When La9In3C2 in P-3m1 is calculated with r²SCAN, the number of electrons outside the atoms per formula unit is 0.09.